## PdGeS (space group Pca21)
r2SCAN meta-GGA results
elastic constant (C44): 48.9 GPa
elastic constant (C55): 52.9 GPa
elastic constant (C66): 50.6 GPa

## Rb2NaScCl6 (space group Fm-3m)
r2SCAN+rVV10 shifted to the HSE06 gap results
refractive index at long wavelengths: 1.68
electronic permittivity: 2.81
refractive index at 589 nm: 1.70
Abbe number: 38
onset of direct absorption at 1 per μm: 5.66 eV
theoretical onset above band gap: 0.12 eV

## Y2Si3 (space group Imm2)
r2SCAN meta-GGA results
volume: 21.5 Å³ per atom

## La2Fe2Si2B (space group C2/m)
r2SCAN meta-GGA results
electrons per atom (filled shells, Si 3p): 2.9
band centre from the Fermi level (filled shells, Si 3p): -2.66 eV
electrons per atom (filled shells, B 2p): 2.4
band centre from the Fermi level (filled shells, B 2p): -2.33 eV

## Sc2MnFe3 (space group P6_3/mmc)
r2SCAN meta-GGA results
quadrupole coupling size (Mn): 25.2 MHz
highest NQR line (Mn): 7.56 MHz
field gradient Vzz (Fe): -5.02 ×10²¹ V/m²
field gradient's asymmetry (Fe): 0.59

## PdH2S4O14 (space group P2_1/c)
r2SCAN+rVV10 results
energy of formation: -1.18 eV per atom

## KAl3(SO4)2(OH)6 (space group R-3m)
r2SCAN shifted to the HSE06 gap results
refractive index at long wavelengths: 1.58
electronic permittivity: 2.51
refractive index at 589 nm: 1.59
birefringence at long wavelengths: 0.009
birefringence at 589 nm: 0.009
Abbe number: 95
measured: size of the birefringence 0.02 (alunite, at 589 nm, uniaxial positive)

## LiRaRhF6 (space group P312)
r2SCAN meta-GGA results
hole mass (in the ab plane): 30 m_e
hole mass (along c): 13 m_e

## LaIrP (space group I4_1md)
r2SCAN meta-GGA results
remark: metallic, and in good metals electrons carry most of the heat
electronic thermal conductivity by Wiedemann Franz at 300 K: 7.3 W/(m K)
bulk over shear modulus: 3.03
longitudinal sound speed: 4.52 km/s
transverse sound speed: 2.17 km/s
mean sound speed: 2.44 km/s
Debye temperature: 264 K
minimum lattice thermal conductivity: 0.66 W/(m K)

## Sc3TeSe (space group P2_1/m)
r2SCAN meta-GGA results
log moment slope with log volume: 1.90
hydrostatic bulk modulus: 68.9 GPa

## PdTe2 (space group P-3m1)
r2SCAN+rVV10 results
width of hyperbolic range: 0.00 eV
mean interband ε2 from 800 to 2500 nm: 52

## RbScW2O8 (space group P-3m1)
r2SCAN meta-GGA results
quadrupole coupling size (Sc): 4.85 MHz
highest NQR line (Sc): 1.04 MHz
field gradient Vzz (W): 4.42 ×10²¹ V/m²
field gradient's asymmetry (W): 0.00

## La6SbAs2Te3 (space group C2/m)
r2SCAN+rVV10 results
mean Bader charge (La): 1.57 e
mean Bader charge (Sb): -1.68 e
mean Bader charge (As): -1.83 e
mean Bader charge (Te): -1.37 e

## YbTcRhSi2 (space group I-4m2)
r2SCAN meta-GGA results
sizes of spin moments (with spin-orbit coupling, Yb): 0.20 μB

## C2H7BF4N4O (space group P21/c)
r2SCAN+rVV10 shifted to the HSE06 gap results
refractive index at 589 nm (along b): 1.45
refractive index at 589 nm (at 43° from a): 1.58
refractive index at 589 nm (at 27° from c): 1.62

## FeCo4Al5 (space group P4/mmm)
r2SCAN meta-GGA results
log moment slope with log volume: 3.18
hydrostatic bulk modulus: 163 GPa